Calculated properties

When Au<sub>3</sub>Cr<sub>7</sub>O<sub>12</sub> [P6<sub>3</sub>/mcm, No. 193] is calculated with HSE06, the largest atomic moment is 2.47 μB, the magnetisation is 0.00 T and the lead of parallel spins over the best other order is -53 meV per magnetic atom. When Ag<sub>3</sub>Mn [P4/nmm, No. 129] is calculated with r2SCAN, the largest atomic moment is 3.93 μB, the magnetisation is 0.00 T, the size of the spin polarisation at Fermi level is 0.00 % and the lead of parallel spins over the best other order is -97 meV per magnetic atom. When MgRu<sub>2</sub>Zn [I4/mmm, No. 139] is calculated with r2SCAN, the largest atomic moment is 1.46 μB, the magnetisation is 0.58 T, the size of the spin polarisation at Fermi level is 29 % and the lead of parallel spins over the best other order is 25 meV per magnetic atom. When KSbTi [P4/nmm, No. 129] is calculated with r2SCAN (remark: the magnetic order is undecided), the largest atomic moment is 1.48 μB, the magnetisation is 0.26 T, the size of the spin polarisation at Fermi level is 99 % and the lead of parallel spins over the best other order is 0.1 meV per magnetic atom.